DFT results

At the r2SCAN ΔSCF on r2SCAN+rVV10 geometries level, a Ga atom (in C2H6GaO3; bonded to O and C, and to 2 O of the surface) of the adsorbed product of the step O-GaMe2* + O3 → O-GaMe(OOOMe)* (earlier: GaMe3 binds at O-H and loses Me as CH4) on hydroxyl-terminated beta-Ga2O3 (010) surface carrying 5.8 OH/nm² at terminal sites and 5.8 OH/nm² at bridging sites (adsorbed at an areal density of 0.73/nm²) (remark: its lab check passed, but had no case like this; its calibration, in a metal, may not carry over; the product may have lower forms) shows a core-level Ga 2p3/2 binding energy (from the vacuum level of the adsorbate-free surface, calibrated to one measured line) of 1122.96 eV.

According to r2SCAN ΔSCF on r2SCAN+rVV10 geometries, a surface Ga atom (bonded to 3 N, and to Cl of the adsorbate; level with the adsorbate-free surface's top heavy atom) beside intact adsorbed AlMe2Cl on clean GaN(10-10) (adsorbed at an areal density of 1.01/nm²) (remark: its lab check passed, but had no case like this; its calibration, in a metal, may not carry over; at best metastable, as a reacted form is lower) has a core-level Ga 2p3/2 binding energy (from the vacuum level of the adsorbate-free surface, calibrated to one measured line) of 1122.40 eV.